Calculated properties

* tetragonal CuInSe$_4$Sn (I$\bar{4}$): r²SCAN+rVV10 magnetic moment 0.00 μB per atom
* monoclinic In$_4$N$_2$S$_3$ (C2/m): r²SCAN+rVV10 magnetic moment 0.00 μB per atom